Computed values

MS-PBEl gives BeHg3Te4 in I-42m a volume of 31.5 Å³/atom.